r2SCAN+rVV10 predicts that PbHg10TcTe4S8 in P1 has a ΔEf of -0.14 eV atom⁻¹.

r2SCAN+rVV10 gives VTe3 (vanadium telluride) in Cmcm, #63 a ΔEf of -0.25 eV atom⁻¹.

DFT (r2SCAN) gives AcNiC2 (actinium nickel carbide) in Pmc2_1, #26 a ΔEf of -0.23 eV atom⁻¹.

DFT (LDA) predicts that PdCu5Sb3 (palladium copper antimonide) in Pmmn, #59 has a ΔEf of -0.07 eV atom⁻¹.

DFT (r2SCAN) predicts that K4Li4Mo3Se7 (potassium lithium molybdenum selenide) in Fm-3m, #225 has a ΔEf of -1.07 eV atom⁻¹.

DFT (r2SCAN) gives SnTa2O6 (tin tantalum oxide) in P-1, #2 a ΔEf of -2.65 eV atom⁻¹.

As measured, Al2O3 (rhombohedral, R-3c) has a formation enthalpy of -1675.7 kJ/mol (298 K). DFT (r2SCAN) gives theta-Al2O3 in C2/m a ΔEf of -3.29 eV atom⁻¹.

DFT (r2SCAN) gives Ti2Ta2Re2AgIn in Pmma, #51 a ΔEf of -0.29 eV atom⁻¹.

DFT (PBEsol) gives Ni3Al2Sb2 (nickel aluminum antimonide) in R-3m, #166 a ΔEf of -0.42 eV atom⁻¹.

DFT (r2SCAN) gives the Ti-Co-Ga compound Ti2Co3Ga in P-3m1, #164 a ΔEf of -0.47 eV atom⁻¹.

DFT (r2SCAN) gives Ni3P2 (nickel phosphide) in Cmcm, #63 a ΔEf of -0.42 eV atom⁻¹.

When FeP2 (Pnnm) is measured, the formation enthalpy is -192 kJ/mol (298 K). DFT (r2SCAN) predicts that marcasite-type FeP2 in Pnnm, #58 has a ΔEf of -0.43 eV atom⁻¹.

DFT (r2SCAN) gives Al2SeO6 in P4_2/mnm, #136 a ΔEf of -2.09 eV atom⁻¹.

DFT (r2SCAN) predicts that Ta4Si5As3 in P4mm, #99 has a ΔEf of -0.51 eV atom⁻¹.

r2SCAN+rVV10 gives Ca3MgCdSb2Te2 in R3m, #160 a ΔEf of -1.26 eV atom⁻¹.

r2SCAN+D4 gives HfSiTe in I4/mmm, #139 a ΔEf of -0.73 eV atom⁻¹.

r2SCAN+rVV10 gives Cu3Se2S in P63/mmc a ΔEf of -0.23 eV atom⁻¹.

r2SCAN+rVV10 gives Cd3(SH)S2Cl in P2_1/m, #11 a ΔEf of -0.77 eV atom⁻¹.

DFT (r2SCAN) predicts that Ti3O (titanium oxide) in P6_3/mmc, #194 has a ΔEf of -1.42 eV atom⁻¹.

DFT (r2SCAN) gives ZnB2O4 in I-4, #82 a ΔEf of -2.32 eV atom⁻¹.

DFT (r2SCAN) predicts that Li9Sr8MgGa8Al12Si2N31 in P1, #1 has a ΔEf of -1.07 eV atom⁻¹.

DFT (PBEsol) gives the Nb-Ni compound NbNi8 in I4/mmm, #139 a ΔEf of -0.15 eV atom⁻¹.

DFT (r2SCAN) gives Y16Sn15 in Pmm2 (no spin) a ΔEf of -0.80 eV atom⁻¹.

r2SCANh gives Li3Pr4ScMo8O32 in C2, #5 a ΔEf of -2.60 eV atom⁻¹.